Pt2EuSi2 (#12), Si-site As, 1 in 12 | HSE | density of states within about 0.4 eV of the Fermi level 0.376 states/eV per atom | largest spin moment on one atom 6.910 μB